Simulation summary

When Nb at the Σ17 (530)[001] symmetric tilt grain boundary in bcc Mo (one solute atom per 0.87 nm²) is calculated with RPBE (remark: only its sign in r2SCAN was checked against measurements), the effect of solute on work of separation, per solute atom, Rice-Wang (positive = cohesion-enhancing, negative = embrittling), without solute rearrangement to other surface sites is 0.07 eV.